{"formula": "amorphous InGaZnO4 (cooled at 3 K/ps)", "case": "O atom (bonded to 1 In, 1 Ga and 1 Zn; 2.90 Å from the defect) at an O vacancy holding one H (charge +1; as H on metal; the missing O was bonded to 2 In and 1 Zn; nearest metals Zn at 1.8 Å, In at 2.1 Å, In at 2.1 Å, Ga at 3.3 Å and Zn at 3.5 Å)", "xc": "LAK on r2SCAN geometries", "remark": "such values missed their lab check; a learned potential made the glass", "quadrupole coupling C_Q of ¹⁷O [MHz]": 5.22}